Simulation summary

Q: What does LDA give for V2SbTe (No. 187) (remark: not the ground state)?
A: The net spin moment is 0.7 μB/atom.

Q: What does r2SCAN0 give for cubic SrTiO3?
A: The calculated energy gap is 4.3 eV.
Measurements on it find a band gap of 3.1 eV (perovskite, indirect).

Q: What does SevenNet-0 (machine-learned potential) give for SrCaHf2O6 (No. 123)?
A: The volume is 14 Å^3/atom.

Q: What does PET-OMat-S (machine-learned potential) give for W2Co2CuAl3 (No. 47) (+1.5% (100) biaxial strain) (remark: doubtful: it relaxed to a cell whose proportions differ from the given one's by over 8%)?
A: The volume is 14 Å^3/atom.

Task: estimate the LDA result for TiZrN2 (No. 187).
Answer: density of states within about 0.2 eV of the Fermi energy 0.263 states/eV per atom and ⟨vF⟩ 5.396 10⁵ m/s

Q: What does PBE give for rock-salt TaC (Fm-3m) (-1.5% uniaxial strain along [001])?
A: The lowest zone-center optical phonon frequency (negative if imaginary) is 542.1 1/cm.

Q: What does PET-OMat-S (machine-learned potential) give for Sb2FeAlO6 (No. 12)?
A: The volume is 12 Å^3/atom.

Task: estimate the revPBE+D3(BJ) result for Sr3ZnHF7 (No. 38).
Answer: reciprocal of the direction-averaged inverse hole effective mass 2.421 m0